Calculated properties

* the reaction CH2CH2OH* → CH2CHOH* + H* on Rh(111): harmonic transition-state theory on optB88-vdW//rev-vdW-DF2 (remark: the same calculation in rev-vdW-DF2 missed its lab check on barriers) decadic logarithm of the forward rate coefficient in s⁻¹ at 200 °C 7.4, decadic logarithm of the forward rate coefficient in s⁻¹ at 300 °C 8.4, decadic logarithm of the forward rate coefficient in s⁻¹ at 400 °C 9.1, log10 of the backward rate constant in site⁻¹ s⁻¹ at 300 °C and unit coverages 5.7
* the reaction CN* → C* + N* on Ni-terminated δ-Ni2Si(100) (axes b < a < c): harmonic transition-state theory on RPBE//rev-vdW-DF2 (remark: the surface itself rearranges; a much lower path may exist) decadic logarithm of the forward rate coefficient in s⁻¹ at 200 °C -19.6, decadic logarithm of the forward rate coefficient in s⁻¹ at 300 °C -14.1, decadic logarithm of the forward rate coefficient in s⁻¹ at 400 °C -10.2, log10 of the backward rate constant in site⁻¹ s⁻¹ at 300 °C and unit coverages 1.5
* Cl transfer from adsorbed SiCl3 to the Si/Ti-terminated C54-TiSi2(131) surface (unit cell with a < b < c) to give SiCl2* and Cl*: harmonic transition-state theory on RPBE//rev-vdW-DF2 decadic logarithm of the forward rate coefficient in s⁻¹ at 200 °C 12.0, decadic logarithm of the forward rate coefficient in s⁻¹ at 300 °C 12.2, decadic logarithm of the forward rate coefficient in s⁻¹ at 400 °C 12.3, log10 of the backward rate constant in site⁻¹ s⁻¹ at 300 °C and unit coverages 1.8
* breakdown of CCHCHCC already adsorbed on ruthenium (0001) into CCHCHC* and adsorbed C: harmonic transition-state theory on optB88-vdW//rev-vdW-DF2 (remark: the same calculation in rev-vdW-DF2 missed its lab check on barriers) decadic logarithm of the forward rate coefficient in s⁻¹ at 200 °C 1.1, decadic logarithm of the forward rate coefficient in s⁻¹ at 300 °C 3.2, decadic logarithm of the forward rate coefficient in s⁻¹ at 400 °C 4.7, log10 of the backward rate constant in site⁻¹ s⁻¹ at 300 °C and unit coverages -1.8